{"compound": "Ca1 Ga1 O5 Ta1", "space_group": "C2/c, monoclinic", "method": "r²SCAN", "calculated density [g/cm³]": 5.94}
{"compound": "B4 Ba1 F2 O6", "space_group": "Cc, monoclinic", "method": "r2SCAN shifted to the HSE06 gap", "direct absorption onset at α = 1 μm⁻¹ [eV]": 7.77, "computed offset of the absorption onset above the band gap [eV]": 0.80, "direct absorption onset at α = 10 μm⁻¹ [eV]": 9.12, "direct-transition absorption coefficient α(589 nm) [per μm]": 0.00, "photovoltaic efficiency limit of a 0.5 μm film from direct optical transitions [%]": 0.0}
{"compound": "As1 Bi1 O4", "space_group": "I41/amd, tetragonal", "method": "r2SCAN shifted to the HSE06 gap", "direct absorption onset at α = 1 μm⁻¹ [eV]": 4.93, "computed offset of the absorption onset above the band gap [eV]": 0.06, "direct absorption onset at α = 10 μm⁻¹ [eV]": 4.96, "direct-transition absorption coefficient α(589 nm) [per μm]": 0.00, "photovoltaic efficiency limit of a 0.5 μm film from direct optical transitions [%]": 0.0}
{"compound": "In4 Pt2 Y5", "space_group": "Pbam, orthorhombic", "method": "r²SCAN", "DOS at the Fermi level (SOC included) [per eV per atom]": 0.52}
{"compound": "TbTmS4", "space_group": "Cm", "method": "HSE06", "remark": "4f levels left out", "computed E_gap [eV]": 2.8}
{"compound": "Mg1 O6 P2", "space_group": "C2/c, monoclinic", "method": "r²SCAN", "conduction-band effective mass 20° off the bc-plane normal [m₀]": 0.49, "effective electron mass in the b direction [m₀]": 0.51, "electron effective mass at 20° from the c axis [m₀]": 0.57}
{"compound": "Au2 F12 Zn1", "space_group": "C2/c, monoclinic", "method": "r²SCAN", "computed E_gap [eV]": 2.4}
{"compound": "Sr2Pd3AuGe4", "space_group": "P-4m2", "method": "r²SCAN", "ρλ along the worst axis [×10⁻¹⁶ Ω m²]": 37.9}